First-principles data

DD-RSH-CAM with spin-orbit coupling gives Hg2GeO4 (Fddd) a theoretical Eg of 3.15 eV.